Computed values

amorphous In-Ga-Zn-O (In:Ga:Zn = 5:1:3), O atom (bonded to 2 In and 1 Zn; to 3 In and 1 Zn without the defect; 3.30 Å from the defect) at an O vacancy (charge +2; the missing O was bonded to 3 In and 1 Zn; nearest metals Zn at 2.1 Å, In at 2.5 Å, In at 2.8 Å, In at 2.9 Å and Zn at 3.2 Å); HSE06 on r²SCAN geometries (remark: such values missed their lab check; a learned potential made the glass; includes a lasting rearrangement of the glass); ¹⁷O C_Q 5.06 MHz
InGaZnO4 (amorphous), O atom (bonded to 2 Ga and 2 Zn; 2.75 Å from the defect) at interstitial H (charge -1; as H on metal; nearest metals Zn at 1.7 Å, Zn at 1.8 Å, Ga at 3.0 Å, Ga at 3.0 Å and Zn at 3.2 Å); LAK on r²SCAN geometries (remark: such values missed their lab check; a learned potential made the glass; usually not the lowest form at this charge); ¹⁷O C_Q 1.74 MHz